Formula	Space group	System	Method	Remark	Result
Zn atom inserted into amorphous W$_{39}$Si$_{23}$N$_{38}$	-	relaxed from the largest voids, site-averaged	RPBE on r²SCAN geometries	the same calculation in r2SCAN missed its lab check; a learned potential made the glass; the glass settled further at some sites; single hops understate the barrier to diffusion	minimum migration energy for one hop 1.28 eV
rhombohedral BaTiO3	R3m	Mn on Ba's site	HSE06	-	distance between Mn and its nearest neighbor O in the +5 charge state 1.56 Å; off-center displacement of Mn (charge state +5) 1.24 Å; distance between Mn and its nearest neighbor O in the +1 charge state 1.89 Å; off-center displacement of Mn (charge state +1) 1.36 Å; distance between Mn and its nearest neighbor O in the 0 charge state 2.14 Å; off-center displacement of Mn (charge state 0) 0.89 Å
Mo(110), with half a layer of O in threefold hollows (2×1)	-	C atom (in C3H8N; bonded to 2 H, N and C) of reacted Zr(NEtMe)4 (split into C9H24N3Zr (on Mo and O) and C3H8N (on Mo)), coverage 0.55 per nm²	r²SCAN ΔSCF on r²SCAN+rVV10 geometries	not checked against measurements; other products may be lower	core-level C 1s binding-energy shift (relative to C bonded to 2 H, N and C in gaseous Zr(NEtMe)4, after adding the adsorbate-free surface's work function) -0.50 eV; initial-state part of the C 1s shift (relative to C bonded to 2 H, N and C in gaseous Zr(NEtMe)4, after adding the adsorbate-free surface's work function) 1.66 eV; final-state (screening) part of the C 1s shift (relative to C bonded to 2 H, N and C in gaseous Zr(NEtMe)4, after adding the adsorbate-free surface's work function) -2.16 eV
InSe monolayer, free-standing, with one top-side Se point vacancy and one Re atom	-	-	rev-vdW-DF2 on r²SCAN+rVV10 geometries	the same calculation in r2SCAN+rVV10 missed its lab check	adsorption energy at the most stable site, relative to the isolated atom (positive = bound) 5.57 eV; energy at the top of the pass-through barrier, relative to the atom far from the sheet -2.92 eV; most favourable site energy, adatom on the perfect sheet taken as zero -4.89 eV; energy at the top of the pass-through path measured from the adatom state on the pristine monolayer -2.24 eV
α-GaN	-	S-for-N substitution paired with a F-for-N substitution, spin state with total moment 1 μB for defect charge +2 and 0 μB for defect charge +1	r²SCAN + one-dimensional multiphonon theory with HSE06 coupling	one charge is never the lowest (negative U); the pair isn't bound at some charges; from an extrapolated curve; such values missed their lab check badly, and real capture can be far faster	direct nonradiative multiphonon hole capture cross section at T = 300 K, initial charge state +1 3.4e-17 cm²
tetragonal RuO$_{2}$	P4$_{2}$/mnm, No. 136	He at a vacancy trap on the O sublattice, He surrounded by 3 Ru and 1 O, including the cost of creating the vacancy, relative to gas-phase He and pure elemental O	PBEsol on rescaled r²SCAN geometries	not checked against measurements; run without spin, though r2SCAN would give the crystal moments	solution energy without ZPE correction 4.87 eV
borosilicate glass with an atomic ratio B:Si = 4:15 (modeled as Si$_{30}$B$_{8}$O$_{72}$)	-	reaction B-O + H2 → B-H + H-O of one molecule with one B-O bond, single typical bond, r = 1.36 Å, nearest neighbors 3 O for the attacked B and 1 B + 1 Si for the leaving O, θ = 125° at that O, molecule alongside but not yet reacted	r²SCAN+rVV10	the glass is a bond-switching model	net charge on the attacked B by Bader partitioning 2.42 e; leaving O Bader charge -1.61 e; net Bader charge on the reacting molecule's attacking H 0.00 e; atoms-in-molecules (AIM) net charge of the transferred hydrogen 0.00 e
the aqueous oxidation of the Ge-Ge bond of Ge(OGeH3)(GeH3)2-GeH3 (a cluster model of germanium under its native oxide) by peracetic acid	-	3 further explicit waters, etchant at 1 mol/L, multistep oxidation	ωB97M-V/SMD//B3LYP-D4	this method missed its lab check; the change with temperature is unreliable; probably too high, as this functional overestimates saddles with a long O-O bond; ωB97M-V's barriers for Ge and SiGe are far above those from measured etch rates	effective activation Gibbs energy at 80 °C (maximum rise above the lowest preceding minimum, reactants included) 114.0 kJ mol⁻¹; log10 of the pseudo-first-order Eyring rate constant per bond in s⁻¹ at 80 °C and 1 mol/L etchant -4.0
amorphous In-Ga-Zn oxide (In:Ga:Zn = 4:1:1)	-	O atom (bonded to 1 In, 1 Ga and 2 Zn; 2.55 Å from the defect) at an O vacancy holding one H (charge -1; as H on metal; the missing O was bonded to 3 In and 1 Zn; nearest metals In at 1.9 Å, Zn at 2.2 Å, In at 2.3 Å, In at 2.5 Å and Ga at 3.2 Å)	LAK on r²SCAN geometries	such values missed their lab check; a learned potential made the glass; it may ionize in a larger cell; metals trap two of the electrons, and in HSE06 such forms are almost never as stable as charge +1; the sign means little, as η is near 1	¹⁷O quadrupole coupling constant (C_Q) 2.43 MHz
monoclinic Al$_{7}$BN$_{8}$	Cm, No. 8	Ce-for-B substitution, chemically ordered alloy	r²SCAN with HSE06 band edges	not converged with the cell's size; less sure for a partly filled d or f shell; a charge may not be stable; the carriers may be the host's own; the host's gap may be too narrow; not checked against measurements	(0/2−) CTL above the VBM 4.88 eV; (0/2−) CTL below the CBM 0.21 eV
amorphous In-Ga-Zn oxide (In:Ga:Zn = 5:1:3)	-	In atom (bonded to 4 O; 3.06 Å from the defect) at interstitial H (charge +1; as a hydroxyl; nearest metals In at 2.5 Å, Ga at 2.5 Å, Zn at 2.9 Å, In at 2.9 Å and In at 3.1 Å)	HSE06 on r²SCAN geometries	such values missed their lab check, which had only other elements; a learned potential made the glass; includes a lasting rearrangement of the glass	C_Q (e²qQ/h) of ¹¹⁵In 265 MHz
rearranged form of bare monoclinic HfO2(001), then modified (added HCl: 5.7 per nm²)	-	recoil ejection of HfCl2 from the surface, collective outward surface-normal recoil of 10.75 eV on HfCl$_{2}$ with its co-shared ligands, 5 Hf-O and 1 Cl-Hf substrate bonds, Hf 2.20 Å below the highest atom, 1.06 nm² cell, 0 K, one trajectory, ejecta = kicked atoms and ligands that came along, less those that separated	r²SCAN molecular dynamics	may be off, as the trajectory didn't conserve energy well	retarding force on the leaving fragment at 19.3 fs 4.84 eV/Å; retarding force on the leaving fragment at 38.8 fs 4.09 eV/Å; retarding force on the leaving fragment at 62.8 fs 3.75 eV/Å; retarding force on the leaving fragment at 92.03 fs 3.43 eV/Å; retarding force on the leaving fragment at 130.54 fs 2.70 eV/Å; retarding force on the leaving fragment at 196.28 fs 0.98 eV/Å
transition state of the gas-phase reaction MoO2(acac)2 + SiH3NHSiH3 → MoO(N(SiH3)2)(acac)2(OH)	-	singlet path; second reactant: a molecular model of an imide bridge; surface modeled: silicon nitride; acac: acetylacetonate	ωB97X-D3(BJ)	-	imaginary frequency ν‡ (absolute value) 1444 cm-1; Hirshfeld partial charge summed over the first reactant's atoms 0.15 e
an adlayer of EtCp on Rh(100)	-	1.16 nm² cell	r²SCAN+rVV10//rev-vdW-DF2	not checked against measurements	mean energy of formation per adsorbate from CH$_{4}$(g) and H$_{2}$(g) at 0.9 per nm² 4.70 eV; mean energy of formation per adsorbate from CH$_{4}$(g) and H$_{2}$(g) at 1.7 per nm² 4.74 eV; mean energy of formation per adsorbate from CH$_{4}$(g) and H$_{2}$(g) at 2.6 per nm² 4.96 eV; mean energy of formation per adsorbate from CH$_{4}$(g) and H$_{2}$(g) at 3.4 per nm² 5.38 eV
ScAl	Pm-3m	free-standing 1.01 nm diameter [110] nanowire, 20 atoms per repeat, as Al10Sc10	PBEsol on rescaled r²SCAN geometries	-	N(E$_{F}$) 0.975 states/(eV atom)
wurtzite ZnO	P63mc	interstitial N, charge 0, spin 1/2, about Cs symmetry, nucleus: O with 4 Zn at 1.96 to 1.97 Å, 3.21 Å from the atom with the most spin, mean of 2 alike	HSE06	-	¹⁷O A$_{iso}$ -2.25 MHz; electron–nuclear dipolar coupling constant T for ¹⁷O (A∥ = A$_{iso}$ + 2T) -0.91 MHz; Voronoi atomic spin population ρ 0.004 electrons; integrated p spin density inside the atomic PAW sphere 0.003 electrons
amorphous In-Ga oxide (In:Ga = 1:1)	-	O atom (bonded to 2 In and 1 Ga; 3.84 Å from the defect) at interstitial H (charge -1; as H on metal; nearest metals Ga at 1.5 Å, Ga at 2.6 Å, Ga at 2.9 Å, In at 2.9 Å and Ga at 3.0 Å)	LAK on r²SCAN geometries	such values missed their lab check; a learned potential made the glass; usually not the lowest form at this charge; includes a lasting rearrangement of the glass	¹⁷O quadrupole coupling constant (C_Q) 4.78 MHz
amorphous In-Ga-Zn-O (In:Ga:Zn = 2:1:3)	-	Zn atom (bonded to 4 O; 3.73 Å from the defect) at interstitial H (charge -1; as a hydroxyl; nearest metals Zn at 2.2 Å, In at 2.4 Å, In at 2.6 Å, Zn at 2.7 Å and Zn at 2.8 Å)	LAK on r²SCAN geometries	such values missed their lab check; a learned potential made the glass; it may ionize in a larger cell; metals trap two of the electrons, and in HSE06 such forms are almost never as stable as charge +1	C_Q(⁶⁷Zn) -25.1 MHz
hydroxylated (0001) surface of hexagonal La$_{2}$O$_{3}$ with 10.0 OH groups per nm²	-	Al atom (in C4H10Al; bonded to 2 C, and to 2 O of the surface) of the adsorbed product of the step O-H* + AlEt3 → O-AlEt2* + C2H6, adsorption density 0.83 nm⁻²	PBEsol ΔSCF on r²SCAN+rVV10 geometries	not checked against measurements; one of several forms of this termination; the surface is metastable, as it has a lower form; the product may have lower forms; a little less sure, as it converged slowly	aluminum 2p3/2 binding energy minus that of aluminum bonded to 3 carbon atoms in gaseous AlEt3 -2.73 eV
alpha-Al2O3	R-3c	Hf on Al's site next to Y on Al's site, charge 0, spin 1/2, about C3 symmetry, nucleus: Al with 6 O at 1.84 to 2.01 Å, 3.53 Å from the atom with the most spin, mean of 3 alike	PBEsol on HSE06 geometries	the isotropic part lacks core polarization	²⁷Al isotropic hyperfine coupling constant 2.22 MHz; ²⁷Al anisotropic hyperfine constant b (A∥ = a + 2b) 0.48 MHz
SnS-structured monolayer PbTe	-	geometry optimization started from a polar phase	PBEsol	not checked against measurements; it has no polar well	lattice parameter in the armchair direction 4.554 Å; lattice constant along the zigzag direction 4.553 Å; thickness between the outermost atomic planes 3.32 Å; armchair-axis polar displacement δ of the metal atoms 0.000 Å
formation of solid MoSi$_{2}$ from gaseous Mo(N(CH$_{3}$)$_{2}$)4 and 2 SiH$_{3}$CH$_{3}$ with 4 CH$_{3}$NCH$_{2}$, 5 H$_{2}$ and 2 CH$_{3}$ as gaseous by-products	-	-	optB88-vdW//rev-vdW-DF2	this method missed its lab check, putting depositions too far uphill	ZPE-uncorrected reaction energy (electronic energies only) 6.33 eV; reaction free energy at 200 °C with each gas at 1 bar 0.19 eV; reaction free energy at 300 °C with each gas at 1 bar -0.88 eV; reaction free energy at 400 °C with each gas at 1 bar -1.97 eV
reaction Cu(dmap)2* → Cu(dmap)* + dmap* on Al/Cu-terminated η2-CuAl(001) (axes b < c < a)	-	dmap: 1-dimethylamino-2-propoxide	r²SCAN+rVV10//rev-vdW-DF2	the same calculation in rev-vdW-DF2 missed its lab check; the saddle has no imaginary mode on a rigid slab; it probably has a faster way to split	forward barrier E$_{a}$,fwd, referenced to the adsorbed reactant 0.76 eV; E$_{a}$,app (from the gas-phase reactant) -4.46 eV
amorphous Ga$_{2}$O$_{3}$	-	O atom (bonded to 3 Ga at 1.86 to 2.02 Å) (the higher in coupling of 2 such), defect-free, melt-quenched sample 6	LAK on r²SCAN geometries	such values missed their lab check; a learned potential made the glass	¹⁷O quadrupole coupling constant (C_Q) 5.52 MHz